DFT results

## amorphous oxide with a metal composition of In:Ga:Zn = 1:1:2, In atom (neighbours O at 2.05, 2.14, 2.19, 2.22, 2.25 and 2.36 Å; nearest metal Zn at 3.01 Å; 2.95 Å from the defect) at interstitial H (charge +1; as a hydroxyl; nearest metals Zn at 2.4 Å, Zn at 2.6 Å, Zn at 2.9 Å, In at 2.9 Å and In at 3.4 Å)
DFT-r2SCAN results
remark: such values missed their lab check, which had only other elements; a learned potential made the glass
quadrupole coupling C_Q of ¹¹⁵In: -220 MHz
field-gradient asymmetry η: 0.58

## amorphous InGaZnO4, In atom (bonded to 4 O and 1 H; to 5 O without the defect; 1.87 Å from the defect) at an O vacancy holding one H (charge +1; as H on metal; the missing O was bonded to 2 In and 2 Zn; nearest metals Zn at 1.9 Å, In at 2.0 Å, In at 2.4 Å, Zn at 2.5 Å and Zn at 3.8 Å)
LAK on r2SCAN geometries results
remark: such values missed their lab check, which had only other elements; a learned potential made the glass
quadrupole coupling C_Q of ¹¹⁵In: 285 MHz

## amorphous In2O3, In atom (bonded to 6 O; to 5 O without the defect; 3.83 Å from the defect) at an O vacancy (charge 0; the missing O was bonded to 3 In; nearest metals In at 1.5 Å, In at 2.0 Å, In at 2.3 Å, In at 3.4 Å and In at 3.6 Å)
DFT-r2SCAN results
remark: such values missed their lab check, which had only other elements; a learned potential made the glass; it may ionize in a larger cell
quadrupole coupling C_Q of ¹¹⁵In: -190 MHz
field-gradient asymmetry η: 0.87

## amorphous In-Ga oxide (In:Ga = 1:1), In atom (bonded to 5 O; 2.76 Å from the defect) at interstitial H (charge -1; as a hydroxyl; nearest metals Ga at 2.3 Å, In at 2.5 Å, In at 2.8 Å, In at 3.1 Å and In at 3.4 Å)
LAK on r2SCAN geometries results
remark: such values missed their lab check, which had only other elements; a learned potential made the glass; metals trap two of the electrons, and in HSE06 such forms are almost never as stable as charge +1; includes a lasting rearrangement of the glass
quadrupole coupling C_Q of ¹¹⁵In: 183 MHz

## amorphous oxide with a metal composition of In:Ga:Zn = 3:1:1, In atom (bonded to 6 O at 2.03 to 2.46 Å), defect-free, quenched sample 1
r2SCAN with semicore states results
remark: such values missed their lab check, which had only other elements; a learned potential made the glass; the sign means little, as η is near 1
quadrupole coupling C_Q of ¹¹⁵In: -312 MHz

## amorphous oxide with a metal composition of In:Ga:Zn = 2:3:1, In atom (bonded to 6 O; 3.78 Å from the defect) at interstitial H (charge -1; as H on metal; nearest metals In at 1.8 Å, Ga at 1.8 Å, Zn at 2.8 Å, Ga at 3.0 Å and In at 3.1 Å)
HSE06 on r2SCAN geometries results
remark: such values missed their lab check, which had only other elements; a learned potential made the glass; usually not the lowest form at this charge
quadrupole coupling C_Q of ¹¹⁵In: 198 MHz

## amorphous In-Zn oxide (In:Zn = 1:5), In atom (bonded to 5 O; 3.38 Å from the defect) at interstitial H (charge -1; as H on metal; nearest metals Zn at 1.6 Å, Zn at 1.7 Å, Zn at 2.4 Å, Zn at 2.6 Å and Zn at 3.1 Å)
HSE06 on r2SCAN geometries results
remark: such values missed their lab check, which had only other elements; a learned potential made the glass; usually not the lowest form at this charge
quadrupole coupling C_Q of ¹¹⁵In: -316 MHz

## amorphous oxide with a metal composition of In:Ga:Zn = 1:3:2, In atom (bonded to 5 O at 2.04 to 2.27 Å), defect-free, quenched sample 4
DFT-r2SCAN results
remark: such values missed their lab check, which had only other elements; a learned potential made the glass
quadrupole coupling C_Q of ¹¹⁵In: -154 MHz
field-gradient asymmetry η: 0.55

## amorphous In-Zn-O with In:Zn = 1:3, In atom (bonded to 5 O; 3.92 Å from the defect) at interstitial H (charge -1; as H on metal; nearest metals Zn at 1.6 Å, Zn at 1.7 Å, In at 2.7 Å, Zn at 2.7 Å and In at 2.8 Å)
HSE06 on r2SCAN geometries results
remark: such values missed their lab check, which had only other elements; a learned potential made the glass; usually not the lowest form at this charge
quadrupole coupling C_Q of ¹¹⁵In: 275 MHz

## amorphous In-Ga-Zn oxide (In:Ga:Zn = 4:1:1), In atom (bonded to 6 O; 3.75 Å from the defect) at an O vacancy holding one H (charge -1; as H on metal; the missing O was bonded to 3 In and 1 Zn; nearest metals Zn at 1.6 Å, In at 2.1 Å, In at 2.2 Å, In at 3.6 Å and In at 3.7 Å)
HSE06 on r2SCAN geometries results
remark: such values missed their lab check, which had only other elements; a learned potential made the glass; it may ionize in a larger cell; metals trap two of the electrons, and in HSE06 such forms are almost never as stable as charge +1; includes a lasting rearrangement of the glass
quadrupole coupling C_Q of ¹¹⁵In: 192 MHz

## amorphous In-Ga oxide (In:Ga = 1:2), In atom (with a share of the trapped electrons; neighbours O at 2.08, 2.15, 2.16, 2.23 and 2.30 Å; nearest metal In at 2.72 Å; 5.31 Å from the defect) at interstitial H (charge -1; as a hydroxyl; nearest metals Ga at 2.4 Å, In at 2.5 Å, In at 2.8 Å, Ga at 2.9 Å and Ga at 3.0 Å)
HSE06 on r2SCAN geometries results
remark: such values missed their lab check, which had only other elements; a learned potential made the glass; it may ionize in a larger cell; metals trap two of the electrons, and in HSE06 such forms are almost never as stable as charge +1
quadrupole coupling C_Q of ¹¹⁵In: 225 MHz
field-gradient asymmetry η: 0.10

## amorphous oxide with a metal composition of In:Ga:Zn = 3:1:2, In atom (bonded to 5 O; to 4 O without the defect; 3.44 Å from the defect) at interstitial H (charge +1; as a hydroxyl; nearest metals In at 2.5 Å, Zn at 2.5 Å, Zn at 2.5 Å, Ga at 2.7 Å and Ga at 3.0 Å)
LAK on r2SCAN geometries results
remark: such values missed their lab check, which had only other elements; a learned potential made the glass
quadrupole coupling C_Q of ¹¹⁵In: 165 MHz